1. CoPdOSe [R3m]: PBE formation energy -0.31 eV/atom
2. AsPI6 [R3]: PET-OMAD-S+D3(BJ) (machine-learned potential) formation energy -0.52 eV/atom
3. Pt2SSe3 [P2/m]: PET-OMat-S (machine-learned potential) (remark: doubtful: it includes the strain energy of another functional's geometry) formation energy -0.36 eV/atom
4. PtPb4 [P4/nbm]: PET-MAD-S 1.6 (machine-learned potential) formation energy -0.17 eV/atom
5. Nb2RuWO8 [P-1]: PBE formation energy -1.88 eV/atom
6. PtCuAl2 [P21]: AM05 (remark: doubtful: it includes the strain energy of another functional's geometry) formation energy -0.60 eV/atom
7. WCrLa4O12 [Amm2]: optB88-vdW (remark: doubtful: it includes the strain energy of another functional's geometry) formation energy -3.18 eV/atom
8. TaNbC2 [P-6m2]: PBEsol formation energy -0.45 eV/atom
9. GaAl2Tl3Se5Te [Cm]: r2SCAN+D3(BJ) formation energy -0.52 eV/atom
10. TiSi [Cmmm]: PW91 (remark: doubtful: it includes the strain energy of another functional's geometry) formation energy -0.50 eV/atom [observed: TiSi (Pnma): formation enthalpy = -164.6 kJ/mol (298 K)]
11. In2PSb [R3m]: LDA formation energy -0.10 eV/atom
12. β-MoGe2: PET-OMat-S (machine-learned potential) formation energy -0.13 eV/atom
13. SrBa5KRb [Amm2]: r2SCAN formation energy 0.12 eV/atom
14. IrNiGeSi [Pmm2]: r2SCAN+rVV10 (remark: doubtful: it includes the strain energy of another functional's geometry) formation energy -0.35 eV/atom
15. Sn6GaAlZr10 [P-31m]: rVV10 (remark: doubtful: it includes the strain energy of another functional's geometry) formation energy -0.57 eV/atom
16. monoclinic InSe: MACE-MPA-0+D3(BJ) (machine-learned potential) formation energy -0.51 eV/atom [observed: InSe (phase not stated): formation enthalpy = -120 kJ/mol, or -0.622 eV/atom]
17. NaLiH8N6C6O8 [P1]: PBE+D3(BJ) formation energy -0.92 eV/atom
18. GeSe2 [P-3m1], 2D form, layer count 1: r2SCAN (remark: doubtful: it includes the strain energy of another functional's geometry) formation energy -0.15 eV/atom
19. AlN [F-43m]: PBE (remark: doubtful: it includes the strain energy of another functional's geometry) formation energy -1.38 eV/atom [observed: AlN (P63mc): formation enthalpy = -76.5 kcal/mol (298 K)]
20. ordered In0.5Ga0.5N [P3m1]: MACE-MPA-0 (machine-learned potential) formation energy -0.19 eV/atom
21. ordered Si1.5Sn0.5C [P321]: PBEsol+D3(BJ) formation energy 0.25 eV/atom
22. La3YO6 [P3m1]: SevenNet-0+D3(BJ) (machine-learned potential) formation energy -3.55 eV/atom
23. zinc-blende CuCl [F-43m]: PET-OMAD-S+D3(BJ) (machine-learned potential) formation energy -0.38 eV/atom [observed: formation enthalpy = -137 kJ/mol (298 K)]
24. orthorhombic NiTiSi: MS2 (remark: doubtful: it includes the strain energy of another functional's geometry) formation energy -0.76 eV/atom